Calculated properties

α-cristobalite SiO2(101) with 4.9 Cl per nm², etch step (*O)3SiCl + HF(g) + H2O(g) → (*O)3SiF + HCl(g) + H2O(g) (HF replacing Cl, with H2O as the proton's relay), 1.63 nm² cell | r²SCAN+rVV10 (remark: charges from the smooth valence density) | QTAIM charge of the reacting Si atom in the transition state 3.21 e | QTAIM charge of the reacting Cl atom in the transition state -0.74 e | QTAIM charge of the reacting F atom in the transition state -0.84 e | QTAIM charge of the reacting O atom in the transition state -1.33 e